{"compound": "one-layer CuBiP2S6 sheet adopting the CuInP2S6 structure", "system": "in a form with the mobile ion in the middle plane, moved towards the phosphorus, on the polar form's lattice", "method": "r2SCAN+rVV10", "remark": "not checked against measurements", "ΔE relative to the polar state [meV per 10-atom cell]": 227.15}